{"formula": "3C polytype of SiC (F-43m) with cadmium substituting for 3.12% of the silicon at a dopant density of 1.5×10²¹ cm⁻³", "case": "periodic array of neutral dopants, at the undoped r2SCAN lattice, no spin-orbit coupling", "xc": "LAK on r²SCAN geometries", "remark": "not checked against measurements; the valence band edge is ill-defined", "calculated centre of gravity of the lowest minority-spin impurity band in the gap above the valence-band edge [eV]": 0.45, "calculated bottom of the lowest-lying minority-spin impurity band within the bandgap, relative to the VBM [eV]": 0.28, "calculated E_top − E_VBM of the lowest minority-spin in-gap impurity band [eV]": 0.90, "electron filling of the lowest-energy minority-spin impurity band in the bandgap [%]": 92, "Cd weight of the lowest minority-spin impurity band in the band gap [%]": 21, "contribution from atoms neighbouring the Cd impurity to the lowest-lying minority-spin defect band in the gap [%]": 43}